Computed values

r²SCAN predicts that Fe2MnGa (I4/mmm, tetragonal) has an E_form of -0.05 eV/atom.
r²SCAN gives Zr2Co2Zn (011) (Immm, orthorhombic) a WF of 3.59 eV.
r²SCAN gives the (101) surface of LiCaP (Pnma) a surface energy per unit area of 0.97 J/m2.
r²SCAN predicts that MnFeB2 (P21/m) has a shear modulus of 183 GPa and a modulus of elasticity in tension of 436 GPa.
r²SCAN predicts that MgAl2O4 spinel (Fd-3m) has a theoretical density of 3.58 g/cm³, an energy above the convex hull of competing phases of -41 meV per atom and an energy of cohesion of 6.15 eV/atom. Experimentally, MgAl2O4 (Fd-3m) has a density of 3.6 g/cm³ (spinel, 296 K) and a cohesive energy of 6.101 eV per atom.
DD-r2SCANH with spin-orbit coupling predicts that Rb2Sn2O3 (R-3m) has a theoretical energy band gap of 2.25 eV.
HSE06+D3 predicts that rhombohedral SbI3 (R-3) has a HSE06-calculated position of the strongest infrared absorption line of 86 cm⁻¹, a HSE06 integrated intensity of the strongest infrared band of 573 km/mol per formula unit, a volume-normalised total infrared band strength at the HSE06 level of 6.20 km/mol per Å³, a relative contribution of the most intense peak to the total infrared intensity at the HSE06 level of 60 % and an ω_max(Γ) in HSE06 without LO-TO splitting of 173 cm⁻¹. Experimentally, SbI3 (R-3) has a highest zone-centre phonon of 177 cm⁻¹ (powder, Au mode, dispersed in Nujol, infrared absorption).
HSE gives Sr-åkermanite (Sr2MgSi2O7) (P-42_1m, tetragonal) a theoretical minimum vertical gap between the valence and conduction bands of 6.62 eV.